First-principles data

crystal	symmetry	case	functional	remark	result
alpha′-Ag3In	Pm-3m	-	optB86b-vdW	-	density of states within about 0.2 eV of the Fermi level 0.307 states/eV per atom; mean Fermi velocity 11.99 10⁵ m/s
Nb2Ni7(001) slab	C2/m, #12	11.7 Å slab	HSE06	-	density of states within about 0.2 eV of the Fermi level 0.541 states/eV per atom
NbV2C2	R-3m, #166	-	HSE03	-	density of states within about 0.2 eV of the Fermi level 0.394 states/eV per atom
Co2Sn3(0001) slab	P6_3/mmc, #194	12.6 Å slab	r2SCAN+rVV10	-	density of states within about 0.2 eV of the Fermi level 0.634 states/eV per atom
Ag3Sn	-	thin (100)-oriented layer, approximately 9 Å in thickness, {11-20}-oriented in the parent hexagonal frame, copper in place of the outermost silver	r2SCAN	doubtful	density of states within about 0.2 eV of the Fermi level 0.430 states/eV per atom
HfIrCoIn(110) slab	F-43m, #216	6.7 Å slab	PBEsol+SOC	-	density of states within about 0.2 eV of the Fermi level 0.739 states/eV per atom; largest spin moment on one atom 0.435 μB; largest orbital moment on one atom, in size 0.028 μB
Co3PdNi(010) slab	Cmcm, #63	11.2 Å slab	r2SCAN	-	density of states within about 0.2 eV of the Fermi level 0.746 states/eV per atom; spin polarisation near the Fermi level -62.06 %; largest spin moment on one atom 2.025 μB
TiVGe(001) slab	Pnma, #62	4.0 Å slab	PBEsol	-	density of states within about 0.2 eV of the Fermi level 1.258 states/eV per atom
BaRh2In(10-10) slab	R-3m, #166	5.3 Å slab	PBEsol	-	density of states within about 0.2 eV of the Fermi level 0.772 states/eV per atom
Sc2Zn(100) slab	I4/mmm, #139	6.5 Å slab	LDA	-	density of states within about 0.2 eV of the Fermi level 1.342 states/eV per atom
ZrPtZn2(110) slab	F-43m, #216	6.7 Å slab	LDA	-	density of states within about 0.2 eV of the Fermi level 0.769 states/eV per atom
RuB(010) slab	Immm, #71	9.8 Å slab	PBEsol	-	density of states within about 0.2 eV of the Fermi level 0.510 states/eV per atom
Ti4RuAlN2(11-20) slab	P-6m2, #187	4.4 Å slab	HSE06	-	density of states within about 0.2 eV of the Fermi level 0.488 states/eV per atom
TaNbMnB4(010) slab	Imm2, #44	8.0 Å slab	HSE06	-	density of states within about 0.2 eV of the Fermi level 0.268 states/eV per atom; spin polarisation near the Fermi level -4.62 %; largest spin moment on one atom 3.589 μB
Sc4C2F	R-3m	(11-20) surface, 4.9 Å film	HISS	-	density of states within about 0.2 eV of the Fermi level 0.298 states/eV per atom
Zr2CoGa	P21/m	-	r2SCAN+rVV10	-	density of states within about 0.2 eV of the Fermi level 0.700 states/eV per atom
Ir(0001) slab	P6_3/mmc, #194	11.1 Å slab	WC	-	density of states within about 0.2 eV of the Fermi level 1.234 states/eV per atom
WMo4Si3(101) slab	I4/mcm, #140	8.7 Å slab	PBEsol	-	density of states within about 0.2 eV of the Fermi level 0.824 states/eV per atom
WMoSiGe3(010) slab	Cm, #8	8.2 Å slab	r2SCAN	-	density of states within about 0.2 eV of the Fermi level 0.577 states/eV per atom
Ca2MgAu	P4/mmm	(110) surface, 7.6 Å film	HSE06	doubtful	density of states within about 0.2 eV of the Fermi level 0.729 states/eV per atom
HfNbCoSi2(010) slab	C2/m, #12	7.6 Å slab	r2SCAN	-	density of states within about 0.2 eV of the Fermi level 0.711 states/eV per atom
V6Ga2C	I4/mmm	(101) surface, 8.8 Å film	SG4	-	density of states within about 0.2 eV of the Fermi level 0.874 states/eV per atom
Cu3In(100) slab	I4/mmm, #139	3.8 Å slab	PBEsol	doubtful	density of states within about 0.2 eV of the Fermi level 0.410 states/eV per atom
BaRuIrAs2(100) slab	I-4m2, #119	6.1 Å slab	r2SCAN+SOC	-	density of states within about 0.2 eV of the Fermi level 0.537 states/eV per atom
Mg2Rh	Cmcm	(110) surface, 12.4 Å film	vdW-DF3-opt1	-	density of states within about 0.2 eV of the Fermi level 0.405 states/eV per atom
Sc2Ru3Al(100) slab	Cmmm, #65	4.3 Å slab	PBEsol	-	density of states within about 0.2 eV of the Fermi level 1.321 states/eV per atom
PtAuGa2	Pmc2_1, #26	-	HSE06	-	density of states within about 0.2 eV of the Fermi level 0.238 states/eV per atom
La4RuIr	Cmmm	-	r2SCAN	-	density of states within about 0.2 eV of the Fermi level 0.640 states/eV per atom
Nb5V	C2/m	(110) surface, 6.1 Å film	r2SCAN+SOC	-	density of states within about 0.2 eV of the Fermi level 1.239 states/eV per atom
SrZrPI	R3m, #160	-	BLYP	-	density of states within about 0.2 eV of the Fermi level 0.409 states/eV per atom; mean Fermi velocity 1.572 10⁵ m/s
Ti3Sb(101) slab	I4/mcm, #140	11.6 Å slab	LDA	-	density of states within about 0.2 eV of the Fermi level 1.137 states/eV per atom
AuBiAs	P213	(001) surface, 13.1 Å film	BLYP	-	density of states within about 0.2 eV of the Fermi level 0.394 states/eV per atom